crystal, symmetry, theory, In–neighbour distance averaged over the 2 closest atoms [Å], Ga–neighbour distance averaged over the 2 closest atoms [Å]
InGa3N2As2, Pm, DFT (PBEsol), 2.176, 2.024